First-principles data

Compound & Case & Theory & Remark & Formation energy from bulk rutile (P42/mnm) and free H$_{2}$O molecules at 0 K [meV per cation] \\
\hline
unsupported ultrathin film of rutile-phase GeO$_{2}$ (P42/mnm) consisting of 4 cation planes parallel to (110) & 2×1 supercell, 4 H$_{2}$O adsorbed on each surface per 36 Å² cell & LDA on r2SCAN+rVV10 geometries & not checked against measurements & -381.7 \\
unsupported ultrathin film of rutile-phase TiO$_{2}$ (P42/mnm) consisting of 6 cation planes parallel to (100) & 2×2 supercell, 1 H$_{2}$O adsorbed on each surface per 54 Å² cell & one-shot HSE06 on r2SCAN+rVV10 orbitals and geometries & not checked against measurements; these methods wrongly put other TiO2 phases below rutile & 134.0 \\